formula, symmetry, system, theory, remark, result
SnSb2Te4, -, "2D sheet, two layers, turned 180°, Te over Te", r2SCAN meta-GGA, -, calculated minimum direct band gap 0.782 eV
monoclinic Mn2Fe2Pt2CoNi, "Pm, No. 6", 1 + 1 superlattice, DFT-LDA, -, spin polarization around the Fermi energy -3.62 %; max. atomic spin moment m_s 2.714 Bohr magnetons
orthorhombic Y2Ir2MgAl, "Pmma, No. 51", 1 + 1 superlattice, r2SCAN+rVV10, doubtful: it includes the strain energy of another functional's geometry, ΔH_f -0.7 eV atom⁻¹
PtS2, -, 2D sheet, DFT-LDA, -, ionization potential (IP) 6.6 eV
InTe, -, 2D sheet, PBE+D3(BJ), -, ionization potential (IP) 5.5 eV
ZrSnO4, P21/c, -, r2SCAN meta-GGA, -, average distance from Zr to its 6 nearest neighbors 2.106 Å
trigonal PtIrCo, "P3m1, No. 156", -, r2SCAN meta-GGA, not the ground state, net spin moment 0.9 μ_B/atom
GeSe2, -, "2D sheet, two layers, parallel, Se over a deeper Se", GGA-PBE, -, calculated E_g 0.0 eV
orthorhombic MnFeW2Si4, "Pmm2, No. 25", 1 + 1 superlattice, PW91, -, net spin moment 0.2 μ_B/atom
monoclinic PdPtGeSi, "Pm, No. 6", 1 + 1 superlattice, GGA-PBE, -, mass per unit volume 10.45 g/cm^3; mean nearest-neighbour (NN) spacing 2.484 Å; unit cell dimension a 5.764 Å; cell length b 3.602 Å; cell length c 6.157 Å; β angle of the conventional unit cell 90.03 degrees
orthorhombic ordered Mg0.25Zn0.25Cd0.5O, "Pmma, No. 51", 2 + 2 superlattice, GGA-PBEsol, -, ΔH_f -1.5 eV atom⁻¹
In2NaLiO2, P4/mmm, 1 + 1 superlattice, GGA-PBE, -, ΔH_f -1.0 eV atom⁻¹